- trigonal VSe₂ (P3̄m1): PBEsol density 6.04 g/cm³, states at Fermi level 0.65 per eV per atom
- hexagonal PbTaS₂ (P6̄m2): rev-vdW-DF2 density 8.61 g/cm³, energy above competing phases -22 meV/atom, states at Fermi level 0.34 per eV per atom
- ZrO2SCl4 (P-1): r2SCAN+rVV10 density 2.63 g/cm³, energy above competing phases 53 meV/atom, cohesive energy 4.25 eV/atom
- tetragonal LiLaF₄ (I4̄): r2SCAN density 4.28 g/cm³, cohesive energy 5.37 eV/atom
- monoclinic RbNaSiO₃ (P2₁): r2SCAN density 3.48 g/cm³, energy above competing phases 18 meV/atom, cohesive energy 5.01 eV/atom
- monoclinic Tl₂HgHfSe₄ (C2/c): r2SCAN density 8.20 g/cm³, energy above competing phases 45 meV/atom, cohesive energy 3.44 eV/atom
- KZr2Te3 (P-6m2): r2SCAN+rVV10 density 5.87 g/cm³, energy above competing phases 65 meV/atom, cohesive energy 4.47 eV/atom, states at Fermi level 0.49 per eV per atom
- triclinic NbI₂Cl₃ (P1̄): r2SCAN+rVV10 density 3.99 g/cm³, energy above competing phases 6 meV/atom, cohesive energy 3.42 eV/atom
- double perovskite Ca₂CrSbO₆: r2SCAN+U density 5.06 g/cm³, energy above competing phases -13 meV/atom
- triclinic Th₂AsO₅F (P1̄): r2SCAN+rVV10 density 7.52 g/cm³, energy above competing phases 41 meV/atom, cohesive energy 6.86 eV/atom
- monoclinic TaOCl₂ (C2/m): r2SCAN density 5.27 g/cm³, energy above competing phases 3 meV/atom, cohesive energy 5.46 eV/atom
- orthorhombic AgBiSBr₂ (Cmcm): optB86b-vdW density 6.52 g/cm³
- IO2F (P212121): r2SCAN+D4 density 5.08 g/cm³, energy above competing phases -20 meV/atom
- PrMgAu2 (P63/mmc): r2SCAN density 10.27 g/cm³, energy above competing phases -28 meV/atom, states at Fermi level 0.70 per eV per atom
- tetragonal URu₂B₂C (I4/mmm): r2SCAN density 10.62 g/cm³, energy above competing phases 168 meV/atom, cohesive energy 6.64 eV/atom, states at Fermi level 0.75 per eV per atom
- orthorhombic NaNH₂ (Cmcm): r2SCAN+D3 density 1.86 g/cm³ [experiment: NaNH2 (Fddd): density 1.39 g/cm³ (298 K)]